Crystal  System  Theory  Remark  Reactive adsorption energy from the gas (negative if exothermic) [eV]
atomic N adsorbed on hydroxylated monoclinic HfO2(-111), with 2.3 terminal OH, 2.3 bridging OH and 2.3 H2O per nm²  coverage 0.76 per nm², reacted: NOH2 (with H2O from the surface, on Hf)  ωB97M-V//r²SCAN+rVV10  not checked against measurements; other products may be lower  -1.83
SiH<sub>3</sub> on 2×1-reconstructed Si<sub>0.5</sub>Ge<sub>0.5</sub>(100) with both atoms of each dimer capped by one H  coverage 0.82 per nm², reacted: SiH4 (with H from the surface, unbound)  rev-vdW-DF2//r²SCAN+rVV10  not checked against measurements; one random arrangement of the alloy; other products may be lower  -1.13
InCl3 adsorbed on bare Si(100), with buckled dimers (p(2×2))  coverage 0.85 per nm², reacted: split into In (on Si) and 3 × Cl (on Si), 3 In-Cl bonds opened  HSE06-D3//r²SCAN+rVV10  the same calculation in r2SCAN+rVV10 missed its lab check; counts from the monomer, though the vapour can be largely dimers; other products may be lower  -4.83
hexafluoroacetylacetone (enol) adsorbed on α-cristobalite SiO2(101) with 2.4 OSiMe3 and 2.4 OH per nm²  coverage 0.61 per nm², reacted: C6H5O2F6 (with CH3 from the surface, on Si), 1 O-H bond opened and 1 O-H bond formed  r²SCAN+rVV10  not checked against measurements; one of several forms of this termination; other products may be lower  -1.78
MoOCl<sub>4</sub> on θ = 0.5 ML O (threefold hollows, 2×1) on Mo(110)  coverage 0.89 per nm², reacted: split into MoOCl3 (on Mo and O) and Cl (on Mo), 1 Mo-Cl bond opened  r²SCAN+rVV10  not checked against measurements; other products may be lower  -3.76
H<sub>2</sub>S adsorbed at the hydroxylated (111) facet of bixbyite-structured Y<sub>2</sub>O<sub>3</sub> bearing 3.1 bridging OH groups per nm²  coverage 0.52 per nm², reacted: split into SH (on Y) and H (on O), 1 S-H bond opened  ωB97M-V//r²SCAN+rVV10  not checked against measurements; other products may be lower  -2.10
CF<sub>2</sub> adsorption on Ge(100)-2×1 with a single Cl on each atom of every dimer  coverage 0.78 per nm², reacted: its C on 2 Ge, inserted into a surface bond, and in the surface 1 Ge-Ge bond opened  ωB97M-V//r²SCAN+rVV10  not checked against measurements; other products may be lower  -1.86
SF4 adsorbed on hydroxylated anatase TiO2(001), with 4.7 terminal OH per nm²  coverage 0.78 per nm², reacted: split into SF2 (on O) and 2 × F (on Ti), 2 S-F bonds opened  rev-vdW-DF2//r²SCAN+rVV10  not checked against measurements; the real surface's reconstruction is left out; other products may be lower  -2.10
EtSH adsorbed on hydroxylated bixbyite In2O3(111), with 3.4 bridging OH per nm²  coverage 0.56 per nm², reacted: split into C2H5S (on In) and H (on O), 1 S-H bond opened  HSE06-D3//r²SCAN+rVV10  not checked against measurements; other products may be lower  -1.59
SiH2 adsorbed on fluorinated α-Al2O3(0001), with 15.3 bridging F per nm²  coverage 0.73 per nm², reacted: SiH2F (with F from the surface, on Al)  r²SCAN+rVV10  not checked against measurements; other products may be lower  -0.61
SiHMe3 adsorbed on bare Ir(111)  coverage 0.98 per nm², reacted: split into SiC3H9 (on Ir) and H (on Ir), 1 Si-H bond opened  vdW-DF2  the same calculation in r2SCAN+rVV10 missed its lab check; other products may be lower  -0.92
PH3 adsorbed on bare TiN(111), ending in Ti  coverage 1.08 per nm², reacted: split into PH (on Ti) and 2 × H (on Ti), 2 P-H bonds opened  RPBE  the same calculation in r2SCAN+rVV10 missed its lab check; the slab's magnetism is unchecked; other products may be lower  -4.27